Computed values

r²SCAN gives NaCoGe2O6 (Cm) a formation energy of -1.75 eV atom⁻¹.
r²SCAN gives Cu₂Te₄TiZn (I-4) a formation energy of -0.39 eV atom⁻¹.
r²SCAN predicts that Ga₂GeMgN₄ (I-4) has a formation energy of -0.65 eV atom⁻¹.
r²SCAN gives As₁₂Fe₃IrY (R-3) a formation energy of -0.38 eV atom⁻¹.